Computed values

Ti3CoSi8 in Pm-3m, cubic, on the lattice of CoNi3Si8; DFT-LDA; theoretical band gap 0.0 eV
SiGe in P63mc, hexagonal, -1.5% biaxial strain in the (0001) plane; PBE0; theoretical band gap 1.6 eV; vs experiment: Si0.5Ge0.5 (alloy, amorphous): optical gap = 1.45 eV (film, hydrogenated a-Si,Ge:H, about 50 at.% Ge, glow discharge, Tauc plot)
C5SnN8 in I-4, tetragonal, at 6 GPa; PBE0@PBE; theoretical band gap 2.9 eV
germanium(II) sulfide in Cmcm, orthorhombic; HSE06@PBE; theoretical band gap 0.9 eV; vs experiment: GeS (orthorhombic, Pnma): band gap = 1.74 eV (4.2 K)
Fe5CdO8 in F-43m, cubic, at 6 GPa; DFT (PBE); theoretical band gap 0.0 eV
moly disulfide, atomically thin sheet, -1.2% biaxial strain in its plane; DFT-LDA; theoretical band gap 1.8 eV
Au2ClBr in P3m1; HSE06 hybrid DFT; theoretical band gap 1.0 eV
Ta3WC4 in C2/c; DFT (PBEsol); theoretical band gap 0.0 eV